* clean TiN (100) facet, reaction MoO2Cl2 → MoO2Cl* + Cl* at a full inhibitor layer of 1,3-dimethylimidazol-2-ylidene (bound by IMe → C5H7N2* + ½ H2; 3.4 per nm²), less one molecule per cell,, 1.78 nm² cell: r2SCAN+rVV10 Bader charge of the reacting Ti atom at the transition state 1.84 e, Bader charge of the reacting Mo atom at the transition state 1.69 e, Bader charge of the reacting Cl atom at the transition state -0.73 e